[rev-vdW-DF2] acetone adsorbed on bare CoSi2(111), ending in a Si-Co-Si trilayer, molecularly adsorbed at 0.91 per nm² (remark: not checked against measurements; a bond of the surface opens): energy of adsorption, negative when adsorption is favorable = -0.94 eV
[rev-vdW-DF2] atomic F adsorbed on TiN(111), with a full layer of F in the places of the next N, coverage 1.08 per nm² (remark: not checked against measurements; an idealized termination; a bond of the surface opens): energy of adsorption, negative when adsorption is favorable = -3.98 eV, adsorption energy E_ads, with ½ E(F2) as the adsorbate reference = -2.80 eV